Calculated properties

Task: estimate the DFT-r2SCAN result for orthorhombic CuCo₂Y₂ [Immm].
Answer: modulus of elasticity in shear 35 GPa and Young's modulus (Y) 93 GPa

Task: estimate the r²SCAN+rVV10 result for trigonal MoAg₂Br₆ [P-31c].
Answer: modulus of elasticity in shear 9 GPa and Young's modulus (Y) 25 GPa

Q: What does r²SCAN+rVV10 give for monoclinic MgSbF₅ [P2₁/c]?
A: The modulus of elasticity in shear is 30 GPa and the Young's modulus (Y) is 75 GPa.

Task: estimate the r²SCAN+rVV10 result for monoclinic Cd₄GeSe₆ [Cc].
Answer: modulus of elasticity in shear 18 GPa and Young's modulus (Y) 46 GPa

Task: estimate the DFT-r2SCAN result for monoclinic Mg₇La₄Ge₆ [C2/m].
Answer: modulus of elasticity in shear 45 GPa and Young's modulus (Y) 109 GPa

Task: estimate the DFT-r2SCAN result for MgZnGa [C2/m].
Answer: modulus of elasticity in shear 22 GPa and Young's modulus (Y) 60 GPa

Task: estimate the r²SCAN+rVV10 result for CdZn2Te2S [Cmc21].
Answer: modulus of elasticity in shear 22 GPa and Young's modulus (Y) 59 GPa

Task: estimate the r²SCAN+rVV10 result for monoclinic Sc₄SrSi₅O₁₇ [P2₁/m].
Answer: modulus of elasticity in shear 68 GPa and Young's modulus (Y) 175 GPa

Q: What does DFT-r2SCAN give for tetragonal CuPt₄Fe₃ [P4/mmm]?
A: The modulus of elasticity in shear is 81 GPa and the Young's modulus (Y) is 217 GPa.

Q: What does DFT-r2SCAN give for orthorhombic Ga₃Ca₃Si₂ [Cmcm]?
A: The modulus of elasticity in shear is 27 GPa and the Young's modulus (Y) is 68 GPa.

Q: What does r²SCAN+rVV10 give for monoclinic alumina (Al₂O₃) [Cc]?
A: The modulus of elasticity in shear is 35 GPa and the Young's modulus (Y) is 92 GPa.
Experiment gives Al2O3 (phase not stated) a shear modulus of 163.4 GPa and a Young's modulus of 380 GPa (whisker).

Task: estimate the DFT-PBEsol result for orthorhombic ZnIr₂Ca₂ [Immm].
Answer: modulus of elasticity in shear 40 GPa and Young's modulus (Y) 107 GPa

Q: What does DFT-r2SCAN give for monoclinic W₂CuErO₈ [P2/c]?
A: The modulus of elasticity in shear is 39 GPa and the Young's modulus (Y) is 104 GPa.

Task: estimate the r²SCAN+rVV10 result for monoclinic barium thiosilicate (Ba₂SiS₄) [P2₁/m].
Answer: modulus of elasticity in shear 20 GPa and Young's modulus (Y) 50 GPa

Task: estimate the DFT-r2SCAN result for monoclinic InTbGe₂O₇ [C2/c].
Answer: modulus of elasticity in shear 51 GPa and Young's modulus (Y) 135 GPa

Task: estimate the r²SCAN+rVV10 result for RhGe7Te16 [C2].
Answer: modulus of elasticity in shear 13 GPa and Young's modulus (Y) 33 GPa